Crystal; Case; Theory; Remark; Result
beta-gallium sesquioxide; vacancy-mediated S diffusion on the O sublattice, path: the lowest for long-range travel along one line, charge +2; HSE06; not checked against measurements; "migration barrier 2.08 eV; migration volume (positive if pressure raises the barrier) -5.5 Å³; slope of the migration barrier with tensile biaxial strain in the (001) plane 200 meV/%; slope of the migration barrier with tensile strain under uniaxial stress along [100] 182 meV/%"
clean Cu(111) surface; C atom (bonded to 3 H and S) of intact adsorbed MeSO3H, coverage = 1.14/nm2; r2SCAN ΔSCF on r2SCAN+rVV10 geometries; its lab check passed, but had no case like this; core-level C 1s binding energy (from the Fermi level, calibrated to one measured line) 285.68 eV
clean W(110) surface; "reaction [S]* + HfCp(NMe2)3 → NMe2* + [S]Hf(C5H5)(NMe2)2* (HfCp(NMe2)3 = (cyclopentadienyl)tris(dimethylamido)hafnium) at a full inhibitor layer of butanethiol (bound by BuSH → C4H9* + S* + ½ H2; 2.7 per nm²), 1.48 nm² supercell"; optB88-vdW//r2SCAN+rVV10; "not checked against measurements; from a constrained structure, not a true saddle"; "transition-state energy (relative to the separated reactants) 0.81 eV; activation barrier (from the adsorbed state) 1.95 eV"
rutile tin(IV) oxide; Ta incorporated on the Sn sublattice (TaSn), charge +1, atom: O with 1 Ta at 2.00 Å and 2 Sn at 2.11 to 2.12 Å, 2.0 Å from the defect; HSE06 ΔSCF on r2SCAN geometries; such values missed their lab check; core-level O 1s binding-energy shift (relative to the perfect crystal) 0.56 eV